| formula | method | remark | D_0 [eV] |
|---|---|---|---|
| the gas-phase dissociation AlOCl2 → AlCl2 + O | CCSD(T)//ωB97X-D3(BJ) | not checked against measurements | 4.56 |
| gas-phase dissociation MgH(NEtMe) → MgH + NEtMe | B2GP-PLYP-D3(BJ)//ωB97X-D3(BJ) | not checked against measurements | 2.98 |
| gas-phase dissociation TiCl(OMe) → TiCl + OCH3 | r2SCAN-D4//ωB97X-D3(BJ) | not checked against measurements | 4.68 |
| cleavage of the Ir(PF3)3–H bond in gas-phase IrH(PF3)3 | PBE0-D3(BJ)//ωB97X-D3(BJ) | not checked against measurements | 3.40 |
| cleavage of the Ti(NH3)–Cl bond in gas-phase TiCl(NH3) | r2SCAN-D4//ωB97X-D3(BJ) | not checked against measurements; a ground state's spin is unsure | 5.32 |
| gas-phase dissociation PMe2(OSiMe3) → PMe(OSiMe3) + CH3 | ωB97M-V//ωB97X-D3(BJ) | not checked against measurements | 3.11 |
| the gas-phase dissociation MgCl(NH2) → Mg(NH2) + Cl | B2GP-PLYP-D3(BJ)//ωB97X-D3(BJ) | not checked against measurements | 4.79 |
| cleavage of the CH2Br–Cl bond in gas-phase CH2ClBr | ωB97M-V//ωB97X-D3(BJ) | not checked against measurements | 3.40 |